We ran r2SCAN+rVV10 on monoclinic (P21/c) ZrO2 with La on 6.25% of the cation sites and compensating vacancies on 1.56% of the O sites (clamped to the polar phase's (001) plane at +1% biaxial strain, in its own lowest orientation, one quasi-random Zr30La2O63 cell) and found that its average transverse effective charge Z*_T of La is 4.33 e, its average transverse effective charge Z*_T of Zr is 5.27 e and its average transverse effective charge Z*_T of O is -2.65 e.